Simulation summary

* Ga5AlAs6 (space group P31m), neutral Ga-on-As antisite (site 2 of 3), 36-atom cell, from the pure elements: PET-MAD-S 1.6 (machine-learned potential) formation energy E$_{f}$ 2.38 eV
* TiAuAl$_{2}$ intermetallic (space group P4/mmm), neutral gold vacancy, 32-atom cell, from the pure elements: DFT (LDA) (remark: doubtful: it includes the strain energy of another functional's geometry) formation energy E$_{f}$ 2.85 eV
* In$_{4}$Ga$_{3}$AlAs$_{8}$ (indium gallium aluminum arsenide) (space group Pm), neutral indium vacancy (site 1 of 4), 32-atom cell, from the pure elements: DFT (r2SCAN) (remark: doubtful) formation energy E$_{f}$ 3.72 eV
* SrMg$_{8}$Zn$_{4}$ intermetallic (space group C2/m), neutral zinc vacancy, 26-atom cell, from the pure elements: PET-OMat-S (machine-learned potential) formation energy E$_{f}$ 0.89 eV
* Cd$_{3}$Se$_{2}$Te$_{2}$Zn (space group Amm2), neutral zinc vacancy, 32-atom cell, from the pure elements: DFT (LDA) (remark: doubtful: it includes the strain energy of another functional's geometry) formation energy E$_{f}$ 2.50 eV
* Ba3Sr3As4P2 (space group P-62m), neutral Cu interstitial, 36-atom cell, from the pure elements: DFT-PBEsol formation energy E$_{f}$ 1.44 eV
* Ga6P4SbAs (space group C222), neutral As-on-Ga antisite (next to 4 P), 48-atom cell, from the pure elements: DFT (LDA) (remark: doubtful: it includes the strain energy of another functional's geometry) formation energy E$_{f}$ 2.08 eV
* PtGaSi (platinum gallium silicide) (space group F-43m), neutral gallium vacancy, 48-atom cell, from the pure elements: r2SCAN+SOC (remark: doubtful: it includes the strain energy of another functional's geometry) formation energy E$_{f}$ 1.51 eV
* Ti6NO (space group P-31c), neutral B interstitial, 64-atom cell, from the pure elements: MACE-MPA-0 (machine-learned potential) formation energy E$_{f}$ -0.49 eV
* AsB$_{2}$P (space group P-4m2), neutral arsenic-on-boron antisite, 32-atom cell, from the pure elements: DFT-PBEsol formation energy E$_{f}$ 3.90 eV
* Ti5Ru4Al (space group P4/mmm), neutral Ti-on-Al antisite, 40-atom cell, from the pure elements: DFT (r2SCAN) (remark: doubtful) formation energy E$_{f}$ 0.11 eV
* CaTi$_{2}$IrO$_{8}$ (calcium titanium iridium oxide) (space group Cmmm), neutral oxygen vacancy (next to 2 Ti), 24-atom cell, from the pure elements: hybrid DFT (HSE06) (remark: doubtful: it includes the strain energy of another functional's geometry) formation energy E$_{f}$ -0.04 eV
* CsPbF$_{3}$ (cesium lead fluoride) (space group R3c), neutral fluorine vacancy, 30-atom cell, from the pure elements: DFT-PBEsol formation energy E$_{f}$ 5.01 eV
* Ca$_{2}$MnSnSe$_{4}$ (calcium manganese tin selenide) (space group P2/m), neutral interstitial oxygen, 32-atom cell, from the pure elements: DFT (r2SCAN) formation energy E$_{f}$ -1.05 eV
* La$_{2}$PTe (space group R-3m), neutral phosphorus vacancy, 28-atom cell, from the pure elements: r2SCAN+SOC (remark: doubtful: it includes the strain energy of another functional's geometry) formation energy E$_{f}$ 4.51 eV
* SrPd4Si (space group Pmma), neutral Sr interstitial, 24-atom cell, from the pure elements: PET-MAD-S 1.6 (machine-learned potential) formation energy E$_{f}$ 1.37 eV